Calculated properties

| Formula | Space group | System | Functional | Result | experiment |
|---|---|---|---|---|---|
| rhombohedral TlHg3Cd3SnAs3Se12 | R3, No. 146 | - | r2SCAN+rVV10 | mass per unit volume 6.07 g/cm^3; decomposition energy (negative if stable) 29 meV per atom; E_coh per atom 2.69 eV/atom | - |
| tetragonal KSrBi2O6 | I-42m, No. 121 | - | r²SCAN | mass per unit volume 7.09 g/cm^3; decomposition energy (negative if stable) 16 meV per atom; E_coh per atom 4.06 eV/atom; total DOS at the Fermi energy 0.09 per eV per atom | - |
| cubic Sc2TcRu | Fm-3m, No. 225 | - | r²SCAN | mass per unit volume 7.22 g/cm^3; decomposition energy (negative if stable) 213 meV per atom; total DOS at the Fermi energy 1.16 per eV per atom | - |
| cubic Si19C4 | I-43m, No. 217 | - | r²SCAN | mass per unit volume 2.41 g/cm^3; decomposition energy (negative if stable) 332 meV per atom; E_coh per atom 4.95 eV/atom; total DOS at the Fermi energy 0.03 per eV per atom | - |
| trigonal PaUTi | P-3m1, No. 164 | - | r²SCAN | mass per unit volume 14.28 g/cm^3; decomposition energy (negative if stable) 24 meV per atom; total DOS at the Fermi energy 0.93 per eV per atom | - |
| Ni2In-type SrF2 | P63/mmc | - | r2SCAN+rVV10 | mass per unit volume 5.07 g/cm^3; decomposition energy (negative if stable) 119 meV per atom; E_coh per atom 5.40 eV/atom | SrF2 (Fm-3m): cohesive energy = 367.1 kcal/mol; SrF2 (fluorite, Fm-3m): density = 4.277 g/cm³ (298 K, X-ray) |
| monoclinic CdSn2I6 | C2/m, No. 12 | - | r2SCAN+rVV10 | mass per unit volume 5.25 g/cm^3; decomposition energy (negative if stable) 7 meV per atom; E_coh per atom 2.46 eV/atom | - |
| trigonal AlSi4P | P3m1, No. 156 | - | r2SCAN+rVV10 | mass per unit volume 2.32 g/cm^3; E_coh per atom 4.61 eV/atom | - |
| orthorhombic Al2S3 | Pnma, No. 62 | - | r²SCAN | mass per unit volume 2.41 g/cm^3; decomposition energy (negative if stable) -77 meV per atom; E_coh per atom 4.46 eV/atom | Al2S3 (P61): cohesive energy = 4.59 eV per atom (heats of formation); Al2S3 (wurtzite): density = 2.55 g/cm³ |
| stibioclaudetite (SbAsO3) | P21/c | - | r2SCAN+rVV10 | mass per unit volume 5.12 g/cm^3; decomposition energy (negative if stable) -15 meV per atom; E_coh per atom 4.27 eV/atom | - |
| PbTb5Te5 | C2/m | - | r2SCAN+rVV10 | mass per unit volume 7.75 g/cm^3; decomposition energy (negative if stable) -12 meV per atom; total DOS at the Fermi energy 0.21 per eV per atom | - |
| Sc7O2N5 | C2/m | - | r²SCAN | mass per unit volume 4.40 g/cm^3; decomposition energy (negative if stable) 0 meV per atom; E_coh per atom 6.68 eV/atom; total DOS at the Fermi energy 0.18 per eV per atom | - |
| tetragonal Cs3In5F12 | P-4m2, No. 115 | spin polarization neglected | r2SCAN+rVV10 | mass per unit volume 5.02 g/cm^3; E_coh per atom 3.92 eV/atom | - |
| triclinic LiLa2VO6 | P-1, No. 2 | - | r²SCAN | mass per unit volume 5.13 g/cm^3; decomposition energy (negative if stable) -26 meV per atom; E_coh per atom 6.36 eV/atom | - |
| orthorhombic MnAl2O4 | Pnma, No. 62 | - | r2SCAN+U | mass per unit volume 3.90 g/cm^3; decomposition energy (negative if stable) 95 meV per atom | MnAl2O4 (galaxite, Fd-3m): density = 4.04 g/cm³ (natural mineral) |
| tetragonal Mn5Fe4Ge2Se5 | I4/mmm, No. 139 | - | r²SCAN | mass per unit volume 6.05 g/cm^3; decomposition energy (negative if stable) 108 meV per atom; E_coh per atom 3.96 eV/atom; total DOS at the Fermi energy 0.18 per eV per atom | - |